Simulation summary

With r2SCAN, we obtain for an In atom (neighbours O at 2.04, 2.25 and 2.36 Å; H at 1.92 Å; nearest metal In at 3.30 Å; 1.8 Å from the defect) with the most spin in its sphere at an O vacancy holding one H (charge 0; as H on metal; the missing O was bonded to 2 In and 1 Zn; nearest metals In at 1.8 Å, In at 2.0 Å, In at 2.6 Å, Ga at 3.2 Å and Ga at 3.3 Å) in amorphous phase of InGaZnO4 (270 K/ps quench) (remark: a learned potential made the glass; this form is never the stable one in HSE06) a Ns↑ − Ns↓ in the atom's PAW sphere of 0.135 electrons, a np↑ − np↓ within the atomic PAW sphere of 0.094 electrons and a d-projected spin population within the atomic PAW sphere of 0.002 electrons.